First-principles data

crystal & symmetry & theory & elastic constant (C46) [GPa] \\
\hline
Ag(BF$_{4}$)F & C2/c, no. 15 & r²SCAN & 0.3 \\